melt-quenched amorphous InGaZnO4 (quench rate 270 K/ps), O atom (neighbours Ga at 1.85 Å (which has 4 O), Ga at 1.87 Å (4 O), In at 2.25 Å (3 O); 2.93 Å from the defect) at an O vacancy holding one H (charge 0; as H on metal; the missing O was bonded to 2 In and 1 Zn; nearest metals In at 1.8 Å, In at 2.0 Å, In at 2.6 Å, Ga at 3.2 Å and Ga at 3.3 Å); r2SCAN (remark: not checked against measurements; a learned potential made the glass; this form is never the stable one in HSE06); isotropic ¹⁷O hyperfine constant a_iso: -73.3 MHz; ¹⁷O hyperfine principal value (smallest in magnitude): -62.4 MHz; principal ¹⁷O hyperfine coupling constant of intermediate magnitude: -62.5 MHz; ¹⁷O hyperfine principal value (largest in magnitude): -95.2 MHz
amorphous mixed oxide of indium, gallium and zinc in the atomic proportions 1:4:1, O atom (neighbours Ga at 1.87 Å (which has 4 O), Ga at 1.87 Å (3 O), Ga at 2.13 Å (5 O), In at 2.56 Å (6 O); 2.9 Å from the defect) at an O vacancy (charge +1; the missing O was bonded to 3 Ga and 1 Zn; nearest metals Ga at 1.7 Å, Ga at 2.0 Å, Ga at 2.4 Å, Zn at 2.6 Å and Ga at 3.6 Å); LAK on r2SCAN geometries (remark: not checked against measurements; a learned potential made the glass; this form is never the stable one in HSE06); isotropic ¹⁷O hyperfine constant a_iso: -31.7 MHz; ¹⁷O hyperfine principal value (smallest in magnitude): -20.8 MHz; principal ¹⁷O hyperfine coupling constant of intermediate magnitude: -21.1 MHz; ¹⁷O hyperfine principal value (largest in magnitude): -53.3 MHz